Computed values

crystal  symmetry  method  result
Cu2NiIn  Cmcm  r2SCAN meta-GGA  bulk modulus 143 GPa
CaThSi2(0 0 1)  C2/c  r2SCAN meta-GGA  work function 2.37 eV
RbLi2Au4  P4/mmm  r2SCAN meta-GGA  bulk modulus 50 GPa
NaAlGe  R-3m  r2SCAN meta-GGA  shear modulus 26 GPa; Young's modulus 64 GPa
platinum(II) sulfate  P4_2/m  HSE06 hybrid DFT  calculated band gap 4.11 eV
TlSmS2  R-3m  r2SCAN+rVV10  shear modulus 28 GPa; Young's modulus 72 GPa
Y2Cd5O8  Immm  r2SCAN meta-GGA  shear modulus 50 GPa; Young's modulus 132 GPa
Ga2AlAs3  Pmn2_1  G0W0 with spin-orbit coupling  calculated band gap 1.92 eV